Calculations on TiMoAs₄ (space group Cm) with r²SCAN yield an E_f of -0.50 eV/atom. With r²SCAN, we obtain for Sc₂Rh₄Pd₂B (space group I4/mmm) a mean interband ε″ (800–2500 nm) of 29. With r²SCAN, we obtain for Hf5Mn4Ni (space group P4/mmm) an average volume of hafnium atoms by Bader partitioning of 15.4 Å3, an average volume of manganese atoms by Bader partitioning of 17.9 Å3 and an average volume of nickel atoms by Bader partitioning of 17.4 Å3. Calculations on MgRh₂Sn (space group P4/mmm) with r²SCAN yield a mean interband ε″ (800–2500 nm) of 30. Calculations on TlHgNbBr6 (space group P-31c) with r2SCAN+rVV10 yield an avg. Bader charge (Tl) of 0.74 e, an avg. Bader charge (Hg) of 0.15 e, an avg. Bader charge (Nb) of 2.10 e and an avg. Bader charge (Br) of -0.50 e. Calculations on LaPt₂Al (space group P6₃/mmc) with r²SCAN yield a wavelength at the reflectance minimum of 530 nm and a R_min at the reflectivity dip of 38 %. Calculations on C15 MgZn2 (space group Fd-3m) with r²SCAN yield a real part of the relative permittivity at 633 nm of -27 and a dielectric loss factor ε″ at 633 nm wavelength of 43. Calculations on Y3Ag2Ga4 (space group C2/m) with r²SCAN yield a per-atom electron population of the occupied Y(4d) states of 2.1, a centroid of the occupied Y 4d PDOS (EF = 0) of -2.45 eV, a per-atom electron population of the occupied Ag(4d) states of 9.7, a centroid of the occupied Ag 4d PDOS (EF = 0) of -5.53 eV, a per-atom electron population of the occupied Ga(4s) states of 1.1 and a centroid of the occupied Ga 4s PDOS (EF = 0) of -6.84 eV. Calculations on Al₅S₈ (space group F4̄3m) with r²SCAN yield a stiffness coefficient c11 of 104 GPa, a stiffness coefficient c12 of 55.3 GPa and a stiffness coefficient c44 of 31.6 GPa. With r2SCAN+rVV10, we obtain for Ag(PF₆)₂ (space group P1̄) a G-modulus of 10.3 GPa, an E of 27.0 GPa, a Poisson's ratio of 0.31, a mass per unit volume of 3.73 g/cm³, an inverse volume compressibility of 22.7 GPa and an elastic anisotropy index Aᵁ of 1.8. With r2SCAN+rVV10, we obtain for In₂SnBi (space group P4/mmm) a wavelength at the reflectance minimum of 580 nm and a R_min at the reflectivity dip of 76 %. Calculations on Rh₅PdGa₆ (space group Immm) with r²SCAN yield a wavelength at the reflectance minimum of 580 nm and a R_min at the reflectivity dip of 42 %. With r²SCAN, we obtain for CaLa₂Au₈ (space group C2/m) a bandgap calculated with spin–orbit coupling (SOC) of 0.00 eV. With r2SCAN+rVV10, we obtain for C₂H₇N₄NaO₂ (space group Pnma) a ΔE(VB1–VB2) of 0.00 eV. With r²SCAN, we obtain for Ta₂MoRh (space group Fm3̄m) (remark: metallic, and in good metals electrons carry most of the heat) an electronic thermal conductivity κe at 300 K estimated using the Wiedemann-Franz law of 24 W/mK, a bulk-to-shear modulus ratio of 2.38, a longitudinal elastic wave velocity (vl) of 5.21 km s⁻¹, a transverse elastic wave velocity vt of 2.70 km s⁻¹, a mean acoustic wave velocity of 3.02 km s⁻¹, a Debye temperature (ΘD) of 356 K and a minimum lattice thermal conductivity of 0.92 W/mK. With r²SCAN, we obtain for KMnCrSe₃ (space group P2₁/m) a hole mass along the b-axis of 0.28 mₑ.